Calculated properties

At the LDA level, a substitutional arsenic impurity at the selenium site (AsSe) (site 1 of 2) in Ge₄SSe₂Te in Pm, #6 (1 out of 8) (remark: doubtful: it includes the strain energy of another functional's geometry) shows a substitution energy E_sub of 0.99 eV. At the PBEsol level, V substituting for Nb (site 1 of 5) in Ta3Nb5N8 in Pm (1 in 10) shows a substitution energy E_sub of 0.32 eV. According to PBEsol, Cu substituting for Ni (4-fold site) in Ni3S4 in I41/amd (1 in 12) has a substitution energy E_sub of 0.59 eV. At the LDA level, a substitutional carbon impurity at the phosphorus site (CP) in B₂NP in R3m, #160 (1 out of 7) shows a substitution energy E_sub of -0.92 eV. At the PET-OMat-S (machine-learned potential) level, a substitutional barium impurity at the potassium site (BaK) in CuKH₃ in I4/mcm, #140 (1 out of 8) shows a substitution energy E_sub of -1.43 eV. At the MACE-MPA-0 (machine-learned potential) level, Cd substituting for Li (9-fold site) in hexagonal Li3P in P63/mmc (under +2% of biaxial strain in the (0001) plane, 1 in 54) shows a substitution energy E_sub of 0.75 eV. At the PBE+D3(BJ) level, a substitutional tin impurity at the arsenic site (SnAs) in RhAsI in P3m1, #156 (1 out of 9) shows a substitution energy E_sub of 0.07 eV. According to optB88-vdW, a substitutional barium impurity at the rubidium site (BaRb) in RbCs₃F₄ in Pm-3m, #221 (1 out of 4) (remark: doubtful: it includes the strain energy of another functional's geometry) has a substitution energy E_sub of 0.60 eV. At the vdW-DF-cx level, As substituting for S in 2H-MoS2 in P63/mmc (under +1.5% of biaxial strain in the (0001) plane, 1 in 16) (remark: doubtful: it includes the strain energy of another functional's geometry) shows a substitution energy E_sub of 1.96 eV. At the PBE+SOC level, a substitutional bismuth impurity at the silicon site (BiSi) (site 1 of 3) in SnSiGe₂ in Pm, #6 (1 out of 6) (remark: doubtful: it includes the strain energy of another functional's geometry) shows a substitution energy E_sub of 0.68 eV. According to MACE-MPA-0 (machine-learned potential), a substitutional arsenic impurity at the tellurium site (As_{Te}) in VWSe₂Te₂ in P-6m2, #187 (1 out of 8) (remark: doubtful: it includes the strain energy of another functional's geometry) has a substitution energy E_sub of 0.20 eV. According to AM05, Se substituting for Te in TeS3 in Im-3m (1 in 8) (remark: doubtful: it includes the strain energy of another functional's geometry) has a substitution energy E_sub of -0.12 eV. According to PBEsol, As substituting for Si (site 3 of 5) in W4GeSi7 in Amm2 (1 in 14) (remark: doubtful: it includes the strain energy of another functional's geometry) has a substitution energy E_sub of 1.31 eV. At the PBEsol level, P substituting for C (next to 6 W) in TiW3C2N2 in P3m1 (1 in 8) shows a substitution energy E_sub of 2.04 eV. At the optB88-vdW level, a substitutional gallium impurity at the germanium site (GaGe) in GeSi₂ in P-3m1, #164 (1 out of 8) (remark: doubtful: it includes the strain energy of another functional's geometry) shows a substitution energy E_sub of 0.43 eV. At the PBEsol level, C substituting for P (next to 1 Al and 3 Ga) in GaAlP2 in R3m (1 in 14) shows a substitution energy E_sub of 2.78 eV. At the PBEsol level, a substitutional antimony impurity at the silicon site (SbSi) in SnMg₂SiN₄ in I-4, #82 (1-in-4 doping, with +3% equibiaxial strain parallel to (001)) shows a substitution energy E_sub of 5.00 eV. At the WC level, a substitutional cobalt impurity at the manganese site (CoMn) in Pd₂Mn in Pnma, #62 (1 out of 8) (remark: doubtful: it includes the strain energy of another functional's geometry) shows a substitution energy E_sub of 1.26 eV. According to r²SCAN+rVV10, a substitutional indium impurity at the gallium site (InGa) (site 2 of 3) in AlGaSb₂ in Pm, #6 (1 out of 6) (remark: doubtful: it includes the strain energy of another functional's geometry) has a substitution energy E_sub of 0.09 eV. According to LDA, Ag substituting for Mg in beta-MgCl2 in P-3m1 (1 in 9) (remark: doubtful: it includes the strain energy of another functional's geometry) has a substitution energy E_sub of 5.11 eV. According to PBE, Al substituting for Ni in CoNiGeSi3 in R3m (1 in 4) has a substitution energy E_sub of 2.63 eV. According to MACE-MPA-0 (machine-learned potential), a substitutional carbon impurity at the arsenic site (CAs) (site 4 of 4) in Al₃BAs₄ in P3m1, #156 (1 out of 16) has a substitution energy E_sub of 1.44 eV. At the rev-vdW-DF2 level, N substituting for C in K2PtC2 in P-3m1 (1 in 12) (remark: doubtful: it includes the strain energy of another functional's geometry) shows a substitution energy E_sub of -0.89 eV. At the PBEsol level, a substitutional tellurium impurity at the phosphorus site (TeP) in Y₂PCl₃ in P4/mmm, #123 (1 out of 4) shows a substitution energy E_sub of -0.88 eV.